At the r2SCAN level, Rb3K2AgBiSb (space group R3m) shows a mean electron mass of 0.17 m_e.

According to PBEsol, ordered Mg0.5Zn0.5Te (space group P-4m2) has a lowest optical phonon at the zone centre (negative if imaginary) of 39.35 cm⁻¹.

At the r2SCAN level, LiMg2Hf3Ir6 (space group Immm) shows an energy of formation of -0.84 eV/atom.

According to r²SCAN+D3(BJ), BaYSe2F (space group P4/mmm) (-3% biaxial strain in the (001) plane) has an energy relative to the unstrained cell of 25.77 meV/atom and a mean in-plane stress, positive in tension of -5.472 GPa.